{"compound": "ZrSeTe", "space_group": "R3m", "system": "lattice fixed to that of MoSeTe", "method": "WC", "density of states within about 0.2 eV of the Fermi energy [states/eV per atom]": 0.840, "avg. Fermi velocity vF [10⁵ m/s]": 3.244}